Crystal  Space group  System  Theory  Result
VHfO4  No. 7  +1.5% biaxial strain parallel to (010), zero out-of-plane strain  DFT-PBEsol  density of states N(E) averaged over approximately E_F ± 0.4 eV 0.355 states/eV per atom; spin polarisation of the electronic states near the Fermi level 97.69 %; largest local magnetic moment (spin contribution) 0.766 μB; strain-induced change in total energy 7.125 meV atom⁻¹; avg. in-plane stress (+ = tension) 7.001 GPa
CsSb2Se6  No. 227  -  LAK  density of states N(E) averaged over approximately E_F ± 0.4 eV 0.453 states/eV per atom